Compound & System & Functional & Remark & ΔE$_{seg}$ (bulk Si → interface) [eV] & E$_{seg}$ (relative to bulk CoSi$_{2}$) [eV] & Impurity energy in bulk CoSi$_{2}$ relative to bulk silicon [eV] \\
\hline
Al in place of Si at the interface of CoSi2(001) on Si(001), with half a plane of Co & 1.69×10¹⁴ per cm² & DFT-r2SCAN & the contact is strongly strained; an idealized interface; this method failed its lab check & -1.17 & -0.21 & -0.96 \\